Simulation summary

| Crystal | Symmetry | System | Theory | Result |
|---|---|---|---|---|
| MnFe2Pt3 | P2/m | on the lattice of MnFe2Ni3 | PBEsol+DMFT | computed VBM–CBM gap 0.00 eV |
| trigonal Cr2 Mo1 N4 V1 | P3m1, trigonal | +2.4% biaxial strain parallel to (0001), zero out-of-plane strain | PBEsol | DOS within ~0.2 eV of E_F 0.577 states/eV per atom; energy relative to the unstrained structure 24.13 meV per atom; average in-plane stress (tensile positive) 17.89 GPa |